Simulation summary

α-cristobalite SiO2(101) with 4.9 single silanols per nm², etch step (*O)2(*S)SiF + HF(g) + H2O(g) → (*O)2SiF2 + *SH + H2O(g) (HF breaking the Si-S back bond, with H2O as the proton's relay; S in place of one of the site's O neighbours), 1.63 nm² cell by HSE06-D3(BJ)//r2SCAN+rVV10 with a ωB97M-V cluster correction (remark: r2SCAN+rVV10 missed its lab check on barriers) -> intrinsic activation barrier (referenced to the adsorbed reactants) 1.15 eV, ΔE‡ measured from the separated reactants -0.10 eV, backward barrier from the surface-bound products 0.38 eV, overall reaction barrier, taken as the greatest climb from any state to a later one on the energy profile including desorption 1.17 eV